DFT results

When Al1 Cu1 Ru2 [P4/mmm] is calculated with LDA (VWN), the density of states within about 0.2 eV of the Fermi level is 0.831 states/eV per atom.

We ran r2SCAN meta-GGA on Be2Zn3S4Te [R3m] and found that its volume is 19.1 Å³ per atom.